First-principles data

B8 magnesium telluride
functional: LDA (VWN)
calculated VBM–CBM gap: 0.8 eV
experimental value: MgTe (phase not stated): band gap 3.6 eV

orthorhombic V3HfO8 (Immm, No. 71)
functional: DFT (LDA)
remark: doubtful: it includes the strain energy of another functional's geometry
formation energy per atom: -3.0 eV atom⁻¹

B19 PtV (Pmma, No. 51)
functional: DFT-PBEsol
formation energy per atom: -0.6 eV atom⁻¹

tetragonal Al2Pt2La (I4/mmm, No. 139)
functional: DFT (r2SCAN)
theoretical density: 9.828 g/cm³
mean NN distance: 2.678 angstrom
a: 4.188 angstrom
c lattice constant: 11.24 angstrom
mean bond length between the Al site and its 4 nearest neighbours: 2.529 angstrom

monoclinic Al2CuSe3I (Cm, No. 8), external pressure of 4 GPa
functional: DFT (LDA)
volume per atom: 22 Å³ per atom

hexagonal ZnAuTi4C2 (P-6m2, No. 187)
functional: DFT-PBEsol
single-crystal elastic constant C44: 58.68 GPa
Voigt-Reuss-Hill Poisson ratio ν_VRH: 0.288
polycrystalline longitudinal sound velocity: 5.832 km s⁻¹
transverse wave speed cT in a polycrystalline solid: 3.180 km s⁻¹
Debye temperature derived from elastic moduli: 444.2 K

V6NiPt (Pm-3), on the lattice of Ta6NiPt
functional: hybrid DFT (HSE06)
remark: without LO-TO splitting
highest-frequency Γ mode without LO–TO splitting: 208 cm⁻¹

monoclinic BeCsCl3 (C2/m, No. 12)
functional: DFT-PBEsol
VRH shear modulus G: 5.07 GPa
polycrystalline Young's modulus (Hill): 13.18 GPa
Voigt-Reuss-Hill Poisson ratio ν_VRH: 0.301
polycrystalline longitudinal sound velocity: 2.461 km s⁻¹
transverse wave speed cT in a polycrystalline solid: 1.313 km s⁻¹
Debye temperature derived from elastic moduli: 143.7 K